* rhombohedral SrCl2 in R-3m, No. 166: LDA (remark: doubtful: it relaxed to a cell whose proportions differ from the given one's by over 8%) bulk modulus 27 GPa; vs experiment: SrCl2 (fluorite, Fm-3m): bulk modulus = 36.81 GPa (single crystal, 298 K, adiabatic, Hill average from single-crystal elastic constants, Brillouin scattering)
* tetragonal Mo2Ca3O7 in I4/mmm, No. 139: PBEsol bulk modulus 174 GPa
* TaRh in P21/m: PBEsol bulk modulus 250 GPa
* orthorhombic MoCrV4 in Cmmm, No. 65: r2SCAN bulk modulus 217 GPa
* Ni3GeTe4 in I-42m: PET-OMat-S (machine-learned potential) bulk modulus 61 GPa
* orthorhombic ordered HfSi0.5Ge0.5 in Pmc2_1, No. 26: PET-OMat-S (machine-learned potential) bulk modulus 138 GPa
* cubic TiB12 in Fm-3m, No. 225, on the lattice of HfB12: r2SCAN bulk modulus 221 GPa
* tetragonal Bi4Sc5Se in I4/m, No. 87: PET-OMAD-S (machine-learned potential) bulk modulus 66 GPa
* hexagonal AlCr2TiC2 in P6_3/mmc, No. 194: PET-OMat-S (machine-learned potential) bulk modulus 157 GPa
* orthorhombic Al2GaCo in Cmcm, No. 63: PBEsol bulk modulus 118 GPa
* orthorhombic Mn2CaO3 in Cmmm, No. 65: PBEsol bulk modulus 113 GPa
* hexagonal WMnP2 in P6_3/mmc, No. 194: PBEsol bulk modulus 210 GPa
* VCo2Pb in Fm-3m: PBEsol bulk modulus 181 GPa
* orthorhombic MnRbFrF5 in Pmmm, No. 47: PBEsol bulk modulus 23 GPa
* cubic CdPdZrMg in F-43m, No. 216: PET-OMat-S (machine-learned potential) bulk modulus 95 GPa
* hexagonal GaTi4C2O in P-6m2, No. 187: PBEsol bulk modulus 187 GPa
* Ni5CdP in P4/mmm: PBEsol bulk modulus 189 GPa
* PtTl2F6 in P-3m1: PBEsol bulk modulus 29 GPa
* tetragonal SnGaLa4Ge4 in P4/m, No. 83: PET-OMat-S (machine-learned potential) bulk modulus 57 GPa
* Ni2CuSn4 in R-3m: r2SCAN bulk modulus 100 GPa
* cubic ordered Mg0.25Zn0.75Se in P-43m, No. 215: HISS bulk modulus 63 GPa
* orthorhombic Ga3Y2 in Cmcm, No. 63: PBEsol bulk modulus 77 GPa
* tetragonal InPt2Y2 in P4/mbm, No. 127: HSE06 bulk modulus 104 GPa
* monoclinic KCsPH5 in Cm, No. 8: PET-MAD-S 1.6 (machine-learned potential) bulk modulus 8 GPa
* tetragonal MgSc2CSn in P4/mmm, No. 123: MACE-MPA-0 (machine-learned potential) bulk modulus 89 GPa
* rhombohedral Ag2ScNaCl6 in R3, No. 146, at 6 GPa: MACE-MPA-0 (machine-learned potential) bulk modulus 56 GPa
* VFeIrNi in Pmmm: MACE-MPA-0 (machine-learned potential) bulk modulus 239 GPa
* rhombohedral Ag2TeI6 in R-3, No. 148: optB88-vdW bulk modulus 18 GPa
* tetragonal Tl2Co2Ir2ZrHf in P-4m2, No. 115: r2SCAN bulk modulus 169 GPa
* tetragonal Li2MgGeS4 in I-42m, No. 121: PBEsol bulk modulus 44 GPa
* tetragonal AlLiMg2Se4 in I-42m, No. 121: PBEsol bulk modulus 43 GPa
* Ni3B2 in Immm: PET-OMat-S (machine-learned potential) bulk modulus 244 GPa